| Crystal | Case | Theory | Result |
|---|---|---|---|
| two-atom system of uncharged Rb and Ba in free space | putative electronic ground state | scalar-relativistic r2SCAN | energy gap between the two lowest electronic configurations found at 2 Å 0.06 eV; energy gap between the two lowest electronic configurations found at 2.2 Å 0.18 eV; energy gap between the two lowest electronic configurations found at 2.4 Å 0.39 eV; energy gap between the two lowest electronic configurations found at 2.6 Å 0.30 eV; energy gap between the two lowest electronic configurations found at 2.8 Å 0.22 eV; energy gap between the two lowest electronic configurations found at 3 Å 0.22 eV |
| the reaction SiH3SiH2* → SiH3* + SiH2* on Si-terminated ZrSi2(021) (axes c < a < b) | - | rev-vdW-DF2 | length of the breaking Si-Si bond at the TS 2.69 Å; rigid-slab imaginary frequency at the first-order saddle point, given as a positive number 214 cm⁻¹; net charge on the adsorbate at the saddle point (Bader partitioning) -0.38 e; zero-point energy correction to the forward activation energy -0.05 eV |